formula; symmetry; case; functional; remark; result
β-Si3N4(0001) with 6.0 OH and 6.0 NH per nm²; -; "etch step (*N)2Si(OH)2 + H2O(g) → (*N)Si(OH)3 + *NH (H2O breaking the Si-N back bond; once the site has reacted with 1 H2O; the site also has a dative bond to *NH2), 1.50 nm² cell"; r²SCAN+rVV10; "not checked against measurements; the surface is metastable, as it has a lower form"; E_ads of the reactant (negative if bound) -0.77 eV
amorphous mixed oxide of indium, gallium and zinc in the atomic proportions 3:2:1; -; "In atom (bonded to 5 O and 1 H; to 5 O without the defect; 2.22 Å from the defect) at an O vacancy holding one H (charge -1; as H on metal; the missing O was bonded to 2 In, 1 Ga and 1 Zn; nearest metals Ga at 1.9 Å, Zn at 2.1 Å, In at 2.2 Å, In at 2.4 Å and In at 3.6 Å)"; LAK on r²SCAN geometries; "such values missed their lab check, which had only other elements; a learned potential made the glass; it may ionize in a larger cell; metals trap two of the electrons, and in HSE06 such forms are almost never as stable as charge +1"; ¹¹⁵In quadrupolar coupling constant C_Q -289 MHz
cubic indium oxide; -; Zr_In–O_i, charge -1, C1 symmetry, local vibrational mode: the 3rd highest of 5, mostly of atoms other than the defect's O; r2SCAN; "its lab check passed, but had no case like this; may lie within the host's longitudinal optical band"; "Δω_harm (¹⁶O → ¹⁸O at the defect O) -3.4 cm^-1; isotopic shift in harmonic frequency on substituting ¹⁸O for ¹⁶O at a site 2.46 Å from the defect's O -6.7 cm^-1"
bulk GaSb (F-43m) in which 1.56% of the gallium sites are occupied by germanium (impurity density 2.7×10²⁰ cm⁻³); -; periodic array of neutral dopants, at the undoped r2SCAN+rVV10 lattice, no spin-orbit coupling; LAK on r²SCAN geometries; the same calculation in HSE06 missed its lab check; theoretical carrier-induced bandgap shift at matched electron density (undoped host, uniform neutralising background) -0.003 eV
H-covered InN(0001); -; "reaction AlCl3(g) + H* → AlCl2* + HCl(g) (exchange with a surface group; the molecule's Cl atom bonds to the surface group's H atom, and the rest of the molecule stays on the surface) at a surface In atom, H on three top atoms in four, 1.30 nm² cell"; r²SCAN+rVV10; not checked against measurements; "activation barrier relative to the adsorbed state 1.70 eV; transition state energy with respect to the isolated reactants 0.02 eV; reverse barrier from the adsorbed products 0.48 eV"
one Pb atom on free-standing monolayer GaS with one S vacancy in the upper face; -; -; HSE06+rVV10 on r²SCAN+rVV10 geometries; "not checked against measurements; assumes that the spin changes freely"; "penetration barrier from above, relative to the landing site 3.11 eV; penetration barrier from below, relative to the landing site 1.75 eV"
isolated W atom on Cu(100) precovered with 1/4 monolayer of C; -; -; r²SCAN+rVV10; "not checked against measurements; the adatom is metastable, as it's lower once it enters or rearranges the surface; functionals disagree on its spin; the added element's arrangement is assumed"; surface migration energy by the hopping mechanism, easiest direction 0.533 eV
α-cristobalite SiO2(101) with 2.4 OSiMe3 and 2.4 OH per nm²; -; "N atom (in a molecule with no bond to the surface; bonded to H, N and C; donating an H bond to O) of intact adsorbed benzotriazole, coverage 0.61 per nm²"; PBEsol ΔSCF on r²SCAN+rVV10 geometries; "its lab check passed, but had no case like this; one of several forms of this termination"; N 1s core-level binding energy (CLBE, from the surface's pre-adsorption vacuum level, aligned to one measured peak) 406.01 eV
bilayer of WSiGeN4 (N-Ge-N-W-N-Si-N from the bottom) on WSi2N4 in AbBcBbA BaAcAaB stacking; -; sites lettered from the bottom, anions in capitals, strained to a common lattice; rev-vdW-DF2; not checked against measurements; theoretical E_gap 1.24 eV
solid Cr(C20H30Si) (C20H30Si has SMILES Cc1c(C)c(C)[c-]([Si](C)(C)[c-]2c(C)c(C)c(C)c2C)c1C); -; molecular crystal, space group P-1, 4 formula units per primitive cell; rev-vdW-DF2; -; density 1.311 g/cm³
tungsten diselenide; P63/mmc, no. 194; 2H polytype, in tension along [10-10], other stresses relaxed; r²SCAN+rVV10; -; "σ_true at 15% tensile strain 19.0 GPa; σ_true at 17.5% tensile strain 20.7 GPa; σ_true at 20% tensile strain 22.1 GPa; σ_true at 22.5% tensile strain 23.2 GPa; σ_true at 25% tensile strain 23.9 GPa; σ_true at 27.5% tensile strain 24.2 GPa"
wurtzite aluminum nitride; P63mc, no. 186; P_Al, charge 0, C3v symmetry, atom: the defect's P, with 3 N as neighbours; r2SCAN; -; "on-site force constant along the stiffest axis (all other atoms fixed) 25.9 eV/Å²; middle eigenvalue of the on-site force-constant matrix with all other atoms held fixed 18.8 eV/Å²; on-site IFC (softest axis, other atoms fixed) 18.6 eV/Å²"
amorphous indium-gallium oxide (3:1 In:Ga); -; O atom (bonded to 3 In and 1 Ga at 1.88 to 2.28 Å), defect-free, quenched sample 6; r²SCAN with semicore states; "such values missed their lab check; a learned potential made the glass"; oxygen-17 quadrupolar coupling C_Q -3.36 MHz
HCOO coadsorbed with acac on Ir(111) (acac preadsorbed at 3.1 nm⁻²); -; 1.61 nm² cell, acac: acetylacetonate; rev-vdW-DF2; "the layer has a lower arrangement that the search missed; the search may have missed a lower arrangement of the layer"; "shortest O-Ir distance (adsorbate O, surface Ir) 2.13 Å; internal O-C bond length of the adsorbate 1.26 Å; internal C-H bond length of the adsorbate 1.11 Å"
germanium at the Σ13 (510)[001] symmetric tilt boundary of body-centered cubic Mo; -; one solute atom per 0.76 nm²; PBEsol; only its sign in r2SCAN was checked against measurements; ΔW_sep per solute atom (Rice-Wang), solute at the most stable site of either fracture surface, negative for embrittlement -1.32 eV
a-Al2SiO5; -; reaction Al-O + NH3 → Al-NH2 + H-O of one molecule with one Al-O bond, at one 1.8 Å bond picked as typical, with the attacked Al bonded to 4 O, and the leaving O to 3 Al at angles of 123° and 127° to the bond; r²SCAN+rVV10; "barely checked against measurements; a learned potential made the glass; other bonds change too; probably about 0.2 eV too low, to judge by coupled cluster on molecules; the search is unsure in glasses with a metal; includes the molecule's move from another atom, where it may react more easily; the attacked bond doesn't fully break"; E_act with respect to the molecule's most favorable state next to the bond 0.87 eV
wurtzite gallium nitride; P63mc, no. 186; Zn_Ga–Va_Ga, net spin 2 μB at charge -2 and 1 μB at charge -3, in a metastable form at charge -3; HISS; "the pair isn't bound at some charges; such values missed their lab check"; "0 K emission peak width (FWHM) for capture of a CBM electron by the -2 charge state 0.45 eV; free-to-bound emission linewidth at 0 K (hole capture in charge state -3) 0.43 eV"
rhombohedral lanthanum aluminate; R-3c, no. 167; Hf_Al–N_O, in its lowest form at each charge; HSE06; "rough, as the host's stress is far from linear; not checked against measurements"; "ΔEf (q = 0) at a hydrostatic volume change ΔV/V0 = -1.5% 347 meV; ΔEf (q = 0) at a hydrostatic volume change ΔV/V0 = +1.5% -330 meV; change in defect formation energy at +2% biaxial strain in the (001) plane for charge state 0 -685 meV; change in defect formation energy at -1% strain under uniaxial stress along [100] for charge state 0, most favorable orientation 16 meV; change in defect formation energy at +1% strain under uniaxial stress along [100] for charge state 0, most favorable orientation -110 meV"
amorphous gallium-zinc oxide (5:1 Ga:Zn); -; "18 O atoms (those within 4 Å of the defect) at an O vacancy holding two H (charge 0; as two H on metals; the missing O was bonded to 3 Ga; nearest metals Ga at 1.7 Å, Ga at 1.9 Å, Ga at 2.3 Å, Ga at 3.3 Å and Ga at 3.4 Å)"; r2SCAN; "not checked against measurements; a learned potential made the glass"; site-averaged initial-state O 1s CLBE shift relative to the same sites without the defect -0.06 eV
molybdenum phosphide; P-6m2, no. 187; unsupported (0001) film with a thickness of 1.11 nm, made, 7 atomic layers, both faces Mo-terminated, with 5.5 Cl atoms/nm² adsorbed in an ordered layer on the top face; RPBE on rescaled r²SCAN geometries; this method missed its lab check on elements' work functions; (Φ_top + Φ_bottom)/2 4.12 eV
interstitial O atom in the vicinity of the a-Al2O3/a-InGaZn4O7 interface; -; 0.7 Å into the amorphous Al2O3 from interface 1, bonded to 1 Al + 3 Zn at charge +1, bonded to 1 Al + 1 Ga + 1 Zn at charge -2, Fermi level at the VBM of amorphous InGaZn4O7, against O2 molecules; HISS; "one site in one model; the defect moves or rebonds away from this site; not converged with the cell's size; its depth differs with its charge; not checked against measurements"; E_f (q = +1) -0.29 eV
monoclinic ZrO2; P21/c; La on Zr's site next to a vacancy of O, charge -2, spin 1/2, on the O site with 3 Zr at a mean 2.09 Å, about C1 symmetry, nucleus: Zr with 7 O at 2.11 to 2.26 Å, 3.27 Å from the atom with the most spin; HSE06; -; "net spin within the atom's Voronoi cell 0.152 electrons; s-projected spin magnetization within the atom's PAW sphere 0.012 electrons; p-projected spin magnetization within the atom's PAW sphere 0.001 electrons; Nd↑ − Nd↓ in the atom's PAW sphere 0.102 electrons; f-projected spin magnetization within the atom's PAW sphere 0.001 electrons"
amorphous indium-zinc oxide (2:1 In:Zn); -; hydroxyl's O at interstitial H (charge +1); r²SCAN with half a core hole; "such values missed their lab check; a learned potential made the glass; some sites aren't minima in HSE06; some sites include a lasting rearrangement of the glass"; "shift of the O K-edge absorption onset relative to the same atom without the defect, mean over the 10 sites bonded to 3 In 2.11 eV; O K-edge XANES onset energy shift with respect to the same atom in the defect-free host, averaged over the 3 sites where the absorber is bonded to 1 In and 1 Zn 1.94 eV; O K-edge XANES onset energy shift with respect to the same atom in the defect-free host, averaged over the 4 sites where the absorber is bonded to 1 In and 2 Zn 2.13 eV; O K-edge absorption centroid shift relative to the same atom without the defect, averaged over 32 sites 1.50 eV; shift in the center of gravity of the O K-edge absorption spectrum relative to the same atom in the defect-free structure, lowest value among 32 sites 1.17 eV; shift of the intensity-weighted mean energy of the oxygen K-edge absorption from the same atom's defect-free value, maximum over 32 sites 2.11 eV"
amorphous In-Ga-Zn oxide (In:Ga:Zn = 2:3:1); -; "In atom (with a share of the trapped electrons; neighbours O at 2.17, 2.27, 2.27 and 2.40 Å; H at 1.91 Å; nearest metal Ga at 2.82 Å; 1.77 Å from the defect) at an O vacancy holding one H (charge -1; as H on metal; the missing O was bonded to 1 In, 1 Ga and 1 Zn; nearest metals In at 1.8 Å, Zn at 2.1 Å, Ga at 2.3 Å, In at 3.2 Å and In at 3.3 Å)"; r2SCAN; "such values missed their lab check, which had only other elements; a learned potential made the glass; it may ionize in a larger cell; metals trap two of the electrons, and in HSE06 such forms are almost never as stable as charge +1; includes a lasting rearrangement of the glass"; "¹¹⁵In quadrupolar coupling constant C_Q 279 MHz; asymmetry parameter η of the electric field gradient tensor 0.30"